GGA-PBE gives substitutional Al on the Ni site in cubic NiCu2 (Fm-3m) (1 out of 8) (remark: doubtful: the moment doesn't fit the electron count, so bands are partly filled on this k-mesh) a net spin moment of the cell of 0.816 μB and a largest spin moment on one atom of 0.084 μB.
SevenNet-0 (machine-learned potential) predicts that a neutral vacancy on the N sublattice (site 3 of 5) in monoclinic Ta4Nb2CN5 (Pm) (24 atoms per supercell, pure elements as reference) has a formation energy of 1.83 eV.
GGA-PBE predicts that the (001) surface of Mg2Ag5 (C2/m) (13.2 Å film) has a density of states within about 0.2 eV of the Fermi level of 0.315 states/eV per atom.
GGA-PBEsol gives orthorhombic BeZn2F6 (C222) a formation energy of -2.52 eV/atom.